Simulation summary

Crystal; Symmetry; Case; Method; Remark; Result
Cs2HAuBr6; I4/mmm; on the lattice of Cs2HAuI6; HSE06; -; calculated smallest valence-to-conduction band gap at the same k-point 2.264 eV
PbSi7C2; Imm2, no. 44; -; PBEsol; -; "theoretical density 4.551 g/cm³; avg. NN distance rNN 2.145 Å; lattice constant a 3.061 Å; b lattice parameter 20.71 Å; lattice constant c 4.924 Å; ⟨dNN⟩ (Pb site, 4-fold coordination) 2.745 Å"
HgPbSe2; Amm2, no. 38; at 1 GPa; LDA; -; volume 24 A^3/atom
GaInAl2N4; C2/m; -; HSE06; -; calculated smallest valence-to-conduction band gap at the same k-point 3.473 eV
AlCu2Sr2; R-3m, no. 166; +1.2% biaxial strain in the (0001) plane; r2SCAN+SOC; -; volume 30 A^3/atom
CoOsZr2; R-3m, no. 166; -3% biaxial strain in the (110) plane; PBEsol; not the ground state; magnetic moment per atom 0.0 Bohr magnetons per atom
Al2Mo5W; P-4m2, no. 115; -; HSE06; -; ΔEf -0.2 eV per atom
MoNb3Hf2N6; Amm2, no. 38; -; SevenNet-0 (machine-learned potential); without LO-TO splitting; top zone-centre optical mode 566 1/cm
TiZrPb2O6; Pmm2, no. 25; +1.5% biaxial strain in the (001) plane; PBEsol; -; "lattice constant a 4.072 Å; b lattice parameter 8.060 Å; lattice constant c 4.181 Å; theoretical density 7.859 g/cm³; avg. NN distance rNN 2.045 Å; minimum first-shell distance around Zr 1.974 Å"
Ti2MoGe2; P4/mbm; -; AM05; -; D(E) averaged from about 0.2 eV below to about 0.2 eV above EF 0.402 states/eV per atom
CuSbS; Pmn21, no. 31; -; MACE-MPA-0 (machine-learned potential); -; bulk modulus B 69 GPa
Bi3ScSb2Te9; P3m1, no. 156; +1% uniaxial strain along [11-20], other dimensions held; HSE06+D3; -; calculated bandgap energy 0.6 eV
Bi2AlGa; Cm, no. 8; -; LDA; doubtful: it includes the strain energy of another functional's geometry; energy per atom referenced to the I-42d atomic arrangement -1.251 meV per atom
Cu4Ti3; I4/mmm, no. 139; -; SOGGA; -; magnetic moment per atom 0.1 Bohr magnetons per atom
Fe4Ni3; I4/mmm; -3.6% uniaxial strain along [001]; EAM (force field); doubtful: it relaxed to a cell whose proportions differ from the given one's by over 8%; "strain energy Es 2.319 meV per atom; σ_uniaxial (tensile > 0) -1.521 GPa"
CuBaPSe4; I-4, no. 82; on the lattice of BaCuPS4; r2SCAN0; -; calculated smallest valence-to-conduction band gap at the same k-point 3.235 eV